First-principles data

Q: What does r²SCAN give for an O atom (bonded to 1 In, 1 Ga and 2 Zn; 3.83 Å from the defect) at an O vacancy holding two H (charge +2; as one H on metal and a hydroxyl; the missing O was bonded to 1 Ga and 3 Zn; nearest metals Zn at 1.8 Å, Zn at 1.9 Å, Zn at 2.7 Å, Ga at 3.1 Å and In at 3.4 Å) in a-InGaZnO4 (remark: not checked against measurements; a learned potential made the glass; without the cell's charged background, about 0.2 eV higher per unit of positive charge; with the core hole its sign may differ)?
A: The initial-state O 1s binding-energy shift (relative to its element's mean in the defect-free film) is -0.03 eV and the initial-state O 1s binding-energy shift (relative to the same atom without the defect) is 0.06 eV.